First-principles data

crystal	space group	system	method	remark	result
ScZrTi2P2	I4mm	(100) surface, 7.3 Å film	HSE12s	-	N(E) within ~0.2 eV of E_F 0.662 states/eV per atom
TiMo3	-	(010)-cut slab, roughly 9 Å in thickness, corresponding to a {110} face of the cubic parent	HSE06	-	N(E) within ~0.2 eV of E_F 0.715 states/eV per atom
MnAgZn	P4/nmm	(110) facet, 5.9 Å thick layer	LDA	-	N(E) within ~0.2 eV of E_F 0.593 states/eV per atom
MgLaCu2Al	I-4m2	(100) facet, 4.1 Å thick layer	PBEsol	doubtful	N(E) within ~0.2 eV of E_F 1.060 states/eV per atom
Y3Cu4Zn2	C2/m	(110) surface, 7.8 Å film	HISS	-	N(E) within ~0.2 eV of E_F 0.644 states/eV per atom
LaCu2	I4_1/amd	(110) facet, 12.7 Å thick layer	PBEsol	-	N(E) within ~0.2 eV of E_F 0.704 states/eV per atom
Ti5In2Bi	I4/mmm	-	PBEsol	-	N(E) within ~0.2 eV of E_F 0.898 states/eV per atom; VRH shear modulus G 58.46 GPa; E_Hill 149.8 GPa; elastic stiffness coefficient c11 158.1 GPa; elastic stiffness coefficient c12 100.5 GPa; elastic stiffness coefficient c13 88.42 GPa
ZrTa5Mo6	Immm	(001) facet, 6.8 Å thick layer	r2SCAN	-	N(E) within ~0.2 eV of E_F 1.010 states/eV per atom
AuAl	I4/mcm	(101) facet, 10.5 Å thick layer	PBEsol	-	N(E) within ~0.2 eV of E_F 0.361 states/eV per atom
MgRuCoGe	F-43m	(110) facet, 10.4 Å thick layer	r2SCAN	-	N(E) within ~0.2 eV of E_F 0.714 states/eV per atom
LuAuIn	P-62m	(10-10) facet, 20.0 Å thick layer	r2SCAN	-	N(E) within ~0.2 eV of E_F 0.389 states/eV per atom
TiPSe	Immm	(001) facet, 12.0 Å thick layer	v2-sregTM	-	N(E) within ~0.2 eV of E_F 0.442 states/eV per atom
PtNi2B	Cmcm	(010) facet, 8.3 Å thick layer	r²SCAN+rVV10	-	N(E) within ~0.2 eV of E_F 0.649 states/eV per atom
Ti2TaFe	P4/mmm	(110) facet, 12.6 Å thick layer	optB86b-vdW	-	N(E) within ~0.2 eV of E_F 0.850 states/eV per atom
Y2ScAu2	P4/mbm	(101) facet, 11.8 Å thick layer	r²SCAN+SOC	-	N(E) within ~0.2 eV of E_F 1.189 states/eV per atom
TiTaNb2C3	R3m	-	rMS-RPBEl	-	N(E) within ~0.2 eV of E_F 0.498 states/eV per atom
Hf4O	Fdd2	-	r2SCAN	-	N(E) within ~0.2 eV of E_F 0.465 states/eV per atom
CaAu2AgAl2	P-3m1	(10-10) surface, 7.7 Å film	r2SCAN	-	N(E) within ~0.2 eV of E_F 0.341 states/eV per atom
PdNb2S3Se3	Cm	two-dimensional structure, layer count 2	rev-vdW-DF2	-	N(E) within ~0.2 eV of E_F 0.192 states/eV per atom
MgRh2Si	Fm-3m	-	HSE06	-	N(E) within ~0.2 eV of E_F 0.185 states/eV per atom; average v_F 6.975 10⁵ m/s
Fe2CoNi2	R-3m	(10-11) facet, 8.5 Å thick layer	PBEsol	doubtful: the cells may differ in a second way, such as a distortion that only some of them made, so their differences needn't come from the stated change	N(E) within ~0.2 eV of E_F 1.073 states/eV per atom
Fe2Pd6Au	Fmmm	(001) facet, 11.7 Å thick layer	PBEsol	-	N(E) within ~0.2 eV of E_F 0.783 states/eV per atom; spin polarization P close to the Fermi level -61.77 %; largest local spin magnetic moment μ_spin 3.411 μ_B
HfTiAuCu	P4mm	-	LDA	-	N(E) within ~0.2 eV of E_F 0.559 states/eV per atom; average v_F 4.123 10⁵ m/s
NbNi3	-	(0001)-cut slab, slab thickness of about 13 Å	vdW-DF	-	N(E) within ~0.2 eV of E_F 0.510 states/eV per atom
Hf2MoPd	Fm-3m	-	r2SCAN	-	N(E) within ~0.2 eV of E_F 0.379 states/eV per atom; average v_F 4.433 10⁵ m/s
La2YSc	R3m	(11-20) facet, 7.0 Å thick layer	PBEsol	-	N(E) within ~0.2 eV of E_F 1.586 states/eV per atom
Zr2Ru3PdSi3	Amm2	(110) facet, 7.1 Å thick layer	HSE12	-	N(E) within ~0.2 eV of E_F 0.353 states/eV per atom
TiNb3	Fm-3m	(110) facet, 18.4 Å thick layer	r2SCAN	doubtful	N(E) within ~0.2 eV of E_F 1.627 states/eV per atom
Ag3Sn	-	(0001)-cut slab, thickness ≈ 7 Å, Bi substituted for the outermost Sn	r²SCAN+rVV10	doubtful	N(E) within ~0.2 eV of E_F 0.298 states/eV per atom
BaAg2GaSn	P4/nmm	(100) surface, 7.1 Å film	vdW-DF3-opt2	doubtful	N(E) within ~0.2 eV of E_F 0.501 states/eV per atom
TiIrGe	Pnma	(010) facet, 3.9 Å thick layer	HSE06	-	N(E) within ~0.2 eV of E_F 0.471 states/eV per atom
Mg3RhCu2	P4/mmm	(110) facet, 4.4 Å thick layer	PBEsol	-	N(E) within ~0.2 eV of E_F 0.586 states/eV per atom